## Si-N hydrolysis in SiF3-N(SiH3)2 (SiN cluster model, aqueous, F⁻-assisted), associative alternative to the lowest reaction path identified, at 1 M etchant with 3 more explicit waters
ωB97M-V/SMD//B3LYP-D4 results
remark: this method missed its lab check; ωB97M-V's Si-N barriers are far below those from measured etch rates
maximum Gibbs energy rise from the reactants or any minimum to a later transition state at 25 °C: 73.8 kJ/mol

## amorphous InGaZnO4 (cooled at 3 K/ps), O atom (neighbours In at 2.05 Å (which has 6 O), In at 2.06 Å (6 O), In at 2.34 Å (6 O)), defect-free, quenched sample 4, 1 eV broadening, energy scale calibrated to ZnO's measured peak
LAK with a full core hole on r2SCAN geometries results
remark: not checked against measurements; a learned potential made the glass
O K-edge XAS peak cross-section (1st of 3 peaks): 1.06 Mb
cross section at the 2nd of 3 maxima in the O K-edge NEXAFS: 0.74 Mb
O K-edge absorption cross section at the 3rd of 3 peaks: 0.41 Mb

## AlN with 16.7% cation-site Gd doping in the layered-hexagonal (h-BN-type) phase, layers held planar, -1% biaxial strain relative to the wurtzite phase's (0001) plane, one Al40Gd8N48 SQS cell
r2SCAN+rVV10 results
remark: not checked against measurements
energy above the wurtzite film: 493.4 meV per formula unit

## amorphous Si2N2O network, reaction Si-N + HF → Si-F + H-N of one molecule with one Si-N bond, one scissile bond (1.76 Å) chosen for a low-lying product state, attacked Si centre bound to 2 O and 2 N, leaving-group N bound to 3 Si at 116° and 130° to the scissile bond
r2SCAN+rVV10 results
remark: this method missed its lab check on reaction energies; a learned potential made the glass; the molecule splits at another bond first; the attacked bond doesn't fully break
ΔrE relative to the infinitely separated molecule and glass, negative if exoergic: -1.53 eV

## elementary step *AlH(Me-amd) → *AlH + *Me-amd on Cu(111), Me-amd: N,N'-dimethylacetamidinate
harmonic transition-state theory on RPBE//rev-vdW-DF2 results
remark: DFT didn't follow the whole path
log10 k_fwd (s⁻¹) at 200 °C: -6.4
log10 k_fwd (s⁻¹) at 300 °C: -3.3
log10 k_fwd (s⁻¹) at 400 °C: -1.0
lg(k_rev/s⁻¹) at 300 °C, site-normalised, unit coverages: 10.7

## transition state 2 of the aqueous-phase Si(OH)F2-OSiH3 + HCl reaction (Si–O scission, cluster model of SiO2), 3 further explicit waters, etchant at 1 mol/L, its parts already together, associative path; at this point: Si-O breaks and H transfer
ωB97M-V/SMD//B3LYP-D4 results
Wiberg bond index of the Si–O bond to the leaving group: 0.21
q_IAO(central Si): 1.86 e
IAO charge q(O) of the leaving atom: -0.88 e

## gas-phase dissociative ionization e⁻ + SiH(OMe) → Si(OMe)⁺ + H + 2 e⁻
B2GP-PLYP-D3(BJ)//ωB97X-D3(BJ) results
remark: not checked against measurements
0 K thermochemical limit for the reaction: 9.23 eV

## CoSi (P2_13, cubic), unsupported (110) film with a thickness of 0.62 nm, made, thickness 12 atomic layers, Si outermost on both faces, cuts 0.58 Å above the Co/Si layer beneath
RPBE on rescaled r2SCAN geometries results
remark: functionals differ widely on its moments
largest local magnetic moment on any atom: 0.62 μ_B
minimum atomic magnetic moment m_min (negative when opposite to the largest moment): -0.01 μ_B
summed site magnetic moments Σm_i per 16-atom cell: 2.44 μ_B

## RuAl(110)/WC-type TaN(0001) CSL heterointerface (Ta-terminated TaN) with interstitial F, one solute atom per 1.51 nm², with TaN strained 1.6% and -0.5% to fit a 6:10 surface-cell match at 24.7° rotation
RPBE results
remark: not checked against measurements; an idealized interface, with no sites tried inside the TaN
E_seg,min (bulk interstitial reference in RuAl, negative = bound): -1.96 eV

## hydroxylated α-cristobalite SiO2(101) (single silanols, 4.9 OH/nm²), band of the O-H stretch of OH bonded to Si (3 modes per cell) at the reacting site before the step O-H* + Hf(OMe)4 → O-Hf(OMe)3* + MeOH, simulation cell of 1.6 nm²
r2SCAN+rVV10 results
remark: such values missed their lab check in r2SCAN+rVV10
intensity-weighted mean harmonic frequency: 3773 1/cm
anharmonicity-corrected wavenumber (Morse model): 3582 1/cm
vibrational wavenumber in the harmonic approximation with hydrogen exchanged for deuterium: 2747 1/cm

## gaseous Rh(Me-amd)(CO)2⁻, doublet, anion of: dicarbonyl(N,N'-dimethylacetamidinato)rhodium
ωB97X-D3(BJ) results
shortest centre–ligand Rh–N bond distance: 2.257 Å
largest Rh–N separation between centre and ligand: 2.267 Å
center-to-ligand Rh-C separation: 1.843 Å
θ(C–Rh–C): 94 deg
minimum bond angle θ(C–Rh–N): 106 deg
∠(C–Rh–N)_max: 155 deg

## gas-phase reaction TiF4 + H2 → TiHF3 + HF
CCSD(T)//PBE0-D3(BJ) results
remark: not checked against measurements
ΔH(298 K) of reaction: 183.1 kJ/mol

## the gas-phase dissociative ionization e⁻ + PhNHMe → C7H8N (SMILES C[N]c1ccccc1) + H⁺ + 2 e⁻, parent molecule: N-methylaniline
PBE0-D3(BJ)//ωB97X-D3(BJ) results
0 K thermochemical limit for the reaction: 17.29 eV

## clean (001) surface of germanium with 2×1 periodicity, reaction C (adatom) + Ge (top layer) → C (top layer) + Ge (adatom) (an adatom's exchange into the top layer), surface supercell of 2.56 nm²
transition-state theory on HSE06-D3(BJ)//r2SCAN+rVV10 results
remark: not checked against measurements; its electronic state is in doubt
log₁₀ of the first-order rate constant for crossing the barrier from an intermediate, in s⁻¹, at 300 °C: 10.3
log₁₀ of the first-order rate constant for crossing the barrier from an intermediate, in s⁻¹, at 400 °C: 10.7
log₁₀ of the first-order rate constant for crossing the barrier from an intermediate, in s⁻¹, at 500 °C: 11.0

## aqueous reaction of water with the GaAs model cluster Ga(OH)2(H2O)-AsH2 that breaks the Ga–As bond, no further explicit waters, etchant at 1 mol/L, hydrolysis
DLPNO-CCSD(T)/CBS//B3LYP-D4 plus ωB97M-V/SMD solvation results
remark: this method missed its lab check; the change with temperature is unreliable; the metal has fewer neighbors than in many solids, so may react far more easily than its film; the metal may hold too few waters; ωB97M-V's barriers on metals are below measured ones
log10 of the per-bond transition state theory rate in s⁻¹ at 80 °C in pure H2O: -3.9
log10 of the per-bond transition state theory rate in s⁻¹ at 160 °C in pure H2O: -1.8

## diamond-cubic Ge (Fd-3m, cubic), substitutional Y, at the measured lattice, charge +1, atom: Y with 10 Ge at 2.69 to 3.65 Å, part of the defect
r2SCAN ΔSCF results
remark: such values missed their lab check, which had only other elements; one k-point can split like atoms by about 0.3 eV
ΔEB(Y 3d) relative to Y_Ge (q = -1): -0.49 eV
initial-state component of the Y 3d XPS chemical shift, referenced to yttrium substituting for germanium in the -1 charge state: -0.47 eV
final-state relaxation contribution to the Y 3d BE shift (reference: Y on the Ge sublattice at charge -1): -0.02 eV

## β-Si3N4, pair made of an Al-for-Si substitution and an O interstitial, most stable geometry for each charge state
r2SCAN results
remark: the supercell may bias an open shell's anisotropy; not checked against measurements
minimum principal component of the elastic dipole tensor, charge state +1, Fermi level at the valence band maximum (positive for expansion): 10.1 eV
intermediate principal value of the force dipole tensor (elastic dipole, positive for dilation of the crystal) in the +1 charge state, EF at the valence band top: 10.8 eV
largest principal value of the elastic dipole tensor in charge state +1 with the Fermi level at the VBM (positive for lattice expansion): 13.0 eV

## SiH(NMe2)3 adsorbed on fluorinated monoclinic HfO2(001), with 7.6 bridging F per nm², associative (non-dissociative) adsorption at 0.95 nm⁻²
r2SCAN+rVV10 results
remark: partly dissociated, with a bond stretched by over 18%; one of several forms of this termination; the surface is metastable, as it has a lower form
net charge of the adsorbed species by Bader partitioning: 0.34 e
VL shift upon adsorption: -0.91 eV

## Al3Zr (I4/mmm, tetragonal), vacant Al site, D0_23-ordered, aluminum site at Wyckoff 4e
RPBE + dilute-defect thermodynamics results
remark: not checked against measurements
E_f,eff (low T, stoichiometric composition): 1.43 eV

## W3NiB3 (Cmcm, orthorhombic), crystal structure from r²SCAN, cell edges a, b, c in order of increasing length
LAK results
ballistic conductance per unit area across the (001) plane: 0.472 ×10¹⁵ S/m²
ballistic conductance per unit area across the (100) plane: 0.471 ×10¹⁵ S/m²
ballistic conductance per unit area across the (010) plane: 0.533 ×10¹⁵ S/m²
ballistic conductance per unit area across the (110) plane: 0.485 ×10¹⁵ S/m²
ballistic conductance per unit area across the (101) plane: 0.473 ×10¹⁵ S/m²
ballistic conductance per unit area across the (011) plane: 0.536 ×10¹⁵ S/m²

## wurtzite-type AlN with lanthanum substituted on 8.33% of the cation sites, (0001) film, -2% epitaxial strain, one Al44La4N48 SQS supercell
LDA results
remark: not checked against measurements
longitudinal wave velocity along the c axis at constant electric displacement: 9.89 km/s

## Si(001)-(2×1) surface terminated with hydrogen except at the reaction site, band of the Ge-Si stretch of SiH3 bonded to Ge (2 modes per cell) at the reacting site after the step Si2H6(g) → SiH3* + SiH3* (at the two atoms of one dimer (bare Ge and bare Ge)), simulation cell of 2.4 nm²
rev-vdW-DF2 results
remark: not checked against measurements; the product may have lower forms
integrated IR absorption intensity per cell, polarised along the surface normal: 0.0 km/mol

## an intermediate of the gas-phase ligand exchange Cu(Me-amd) + SiH3N(CH3)2 → Cu(N(CH3)2) + SiH3N(C(CH3)(NCH3))(CH3), singlet, with both the old and the new bonds; Me-amd: N,N'-dimethylacetamidinate
r2SCAN-D4//ωB97X-D3(BJ) results
remark: not checked against measurements
298 K enthalpy referenced to the isolated reactants: -132.1 kJ/mol

## bixbyite In2O3 (Ia-3, cubic), pair made of a vacant O site and a H interstitial, total magnetic moment 0 μB for q = +3 and 1 μB for q = +2
r2SCAN results
remark: one charge is never the lowest (negative U); the pair isn't bound at some charges; the host also self-traps holes; such values missed their lab check
FWHM at 0 K of the luminescence from hole capture by a centre of charge +2: 0.36 eV